1. Mg2GeO4 (Fd-3m): MACE-MPA-0 (machine-learned potential) longitudinal speed of sound in a polycrystal 8.187 km/s, transverse speed of sound in a polycrystal 4.745 km/s, elastic Debye temperature 716.0 K [experiment: longitudinal speed of sound = 8.54 km/s (spinel, polycrystal), transverse speed of sound = 4.9 km/s (spinel, polycrystal)]
2. Ga2 S2 Te1 (R-3m), isolated sheet, 1 monolayer: r²SCAN-L work function 5.32 eV
3. Hf6 V1 Zn5 (Cmmm): DFT (r2SCAN) (remark: doubtful) lowest optical phonon at the zone centre (negative if imaginary) 52.69 cm⁻¹
4. Bi1 Cs1 H1 In1 (P3m1), (11-20) facet, t_film = 7.1 Å: hybrid DFT (HSE06) theoretical band gap 1.46 eV
5. ordered Ba2SiTe3.5S0.5 (Pm): DFT (LDA) (remark: doubtful: it includes the strain energy of another functional's geometry) energy of mixing from Ba2SiS4 and Ba2SiTe4 in the Ama2 structure -20.04 meV/atom
6. γ-Nb4N3 (I4/mmm), sodium-for-niobium substitution (5-fold site), substitution level 1/20: DFT (PBEsol) density of states within about 0.4 eV of the Fermi level 0.420 states/eV per atom
7. Au1 Sn1 Zr6 (Pm-3), neutral tin antisite on the zirconium site, supercell size: 32 atoms: hybrid DFT (HSE06) density of states within about 0.4 eV of the Fermi level 0.689 states/eV per atom
8. Y3PSe2, (10-10) film, about 14 Å thick ({211} on the underlying cubic axes): hybrid DFT (HSE06) density of states within about 0.2 eV of the Fermi level 0.314 states/eV per atom
9. Ge2 Ir1 Ni3 (Pmc21), gallium-for-germanium substitution (next to 4 Ir and 5 Ni), substitution level 1/8: r²SCAN+rVV10 substitution energy -0.22 eV
10. IrZnGa4 (I4/mcm), neutral Ga-on-Ir antisite, 24-atom cell, from the pure elements: DFT (PBEsol) formation energy 1.46 eV
11. Ca1 Ga2 Pt1 Rh1 (P4/nmm), (100) facet, t_film = 6.4 Å: DFT (r2SCAN) surface energy 1.29 J/m2
12. F6 Ru1 Tl1 (R-3m), (11-20) facet, t_film = 15.5 Å: DFT (PBEsol) electron affinity 6.91 eV